Al2Fe3Si4 in Cmcm, No. 63 by r2SCAN meta-GGA => electric field gradient (EFG) V_zz at aluminum nuclei 1.07 ×10²¹ V/m², EFG asymmetry parameter η at the Al site 0.93, magnitude of C_Q(Al) 3.81 MHz, position of the highest-frequency peak in the aluminum NQR spectrum 1.02 MHz
Sn2Pd4MgSc in R-3m, No. 166 by r2SCAN meta-GGA => electric field gradient (EFG) V_zz at scandium nuclei -0.03 ×10²¹ V/m², electric field gradient (EFG) V_zz at magnesium nuclei 0.12 ×10²¹ V/m², EFG asymmetry parameter η at the Mg site 0.00, magnitude of C_Q(Mg) 0.555 MHz, position of the highest-frequency peak in the magnesium NQR spectrum 0.166 MHz
Sc2Na2Sb2O in I4/mmm, No. 139 by r2SCAN meta-GGA => electric field gradient (EFG) V_zz at sodium nuclei 0.06 ×10²¹ V/m², EFG asymmetry parameter η at the Na site 0.00, magnitude of C_Q(Na) 0.154 MHz, position of the highest-frequency peak in the sodium NQR spectrum 0.077 MHz, electric field gradient (EFG) V_zz at scandium nuclei -2.78 ×10²¹ V/m², EFG asymmetry parameter η at the Sc site 0.70
AgRbCsAs in P2_1/m, No. 11 by r²SCAN+rVV10 => electric field gradient (EFG) V_zz at cesium nuclei -7.39 ×10²¹ V/m², EFG asymmetry parameter η at the Cs site 0.27, magnitude of C_Q(Cs) 0.613 MHz, position of the highest-frequency peak in the cesium NQR spectrum 0.130 MHz, electric field gradient (EFG) V_zz at rubidium nuclei -2.29 ×10²¹ V/m², EFG asymmetry parameter η at the Rb site 0.52
Cs2Ce2SnSe6 in C2/m by r²SCAN+rVV10 => electric field gradient (EFG) V_zz at cesium nuclei -10.3 ×10²¹ V/m², EFG asymmetry parameter η at the Cs site 0.23, magnitude of C_Q(Cs) 0.851 MHz, position of the highest-frequency peak in the cesium NQR spectrum 0.181 MHz, electric field gradient (EFG) V_zz at tin nuclei -1.47 ×10²¹ V/m², EFG asymmetry parameter η at the Sn site 0.35
Ba2BiCmO6 in P21/c by r2SCAN meta-GGA => electric field gradient (EFG) V_zz at barium nuclei -6.21 ×10²¹ V/m², EFG asymmetry parameter η at the Ba site 0.28, magnitude of C_Q(Ba) 35.4 MHz, position of the highest-frequency peak in the barium NQR spectrum 17.9 MHz, electric field gradient (EFG) V_zz at bismuth nuclei -1.25 ×10²¹ V/m², EFG asymmetry parameter η at the Bi site 0.97
MnZrSb2 in C2/m, No. 12 by r2SCAN meta-GGA => electric field gradient (EFG) V_zz at zirconium nuclei -4.63 ×10²¹ V/m², EFG asymmetry parameter η at the Zr site 0.70, magnitude of C_Q(Zr) 19.7 MHz, position of the highest-frequency peak in the zirconium NQR spectrum 5.48 MHz, electric field gradient (EFG) V_zz at manganese nuclei 4.07 ×10²¹ V/m², EFG asymmetry parameter η at the Mn site 0.60
NaLi2HgF8 in P2/m by r2SCAN meta-GGA => electric field gradient (EFG) V_zz at sodium nuclei -1.21 ×10²¹ V/m², EFG asymmetry parameter η at the Na site 0.83, magnitude of C_Q(Na) 3.05 MHz, position of the highest-frequency peak in the sodium NQR spectrum 1.69 MHz, electric field gradient (EFG) V_zz at lithium nuclei 0.077 ×10²¹ V/m², EFG asymmetry parameter η at the Li site 0.01
PdNi15Ti4 in P4/mmm, No. 123 by r2SCAN meta-GGA => electric field gradient (EFG) V_zz at palladium nuclei -1.73 ×10²¹ V/m², EFG asymmetry parameter η at the Pd site 0.00, magnitude of C_Q(Pd) 27.6 MHz, position of the highest-frequency peak in the palladium NQR spectrum 8.27 MHz
Al10Fe2La in Cmcm, No. 63 by r2SCAN meta-GGA => electric field gradient (EFG) V_zz at lanthanum nuclei -1.44 ×10²¹ V/m², EFG asymmetry parameter η at the La site 0.50, magnitude of C_Q(La) 7.19 MHz, position of the highest-frequency peak in the lanthanum NQR spectrum 1.50 MHz, electric field gradient (EFG) V_zz at iron nuclei 1.57 ×10²¹ V/m², EFG asymmetry parameter η at the Fe site 0.05
Ni2KS2 in I4/mmm, No. 139 by r2SCAN meta-GGA => electric field gradient (EFG) V_zz at potassium nuclei -1.04 ×10²¹ V/m², EFG asymmetry parameter η at the K site 0.00, magnitude of C_Q(K) 1.52 MHz, position of the highest-frequency peak in the potassium NQR spectrum 0.759 MHz, electric field gradient (EFG) V_zz at nickel nuclei -2.81 ×10²¹ V/m², EFG asymmetry parameter η at the Ni site 0.00
CsYSe4 in P4/nbm by r²SCAN+rVV10 => electric field gradient (EFG) V_zz at selenium nuclei 54.7 ×10²¹ V/m², EFG asymmetry parameter η at the Se site 0.10